Computed values

Compound  Symmetry  Theory  Remark  Energy of mixing ΔE_mix (reference states: Pt2GeSi and Pd2GeSi, both in space group Pmn21) [meV/atom]
monoclinic Pd3PtGe2Si2  Pm  PBE  doubtful: it includes the strain energy of another functional's geometry  -3.254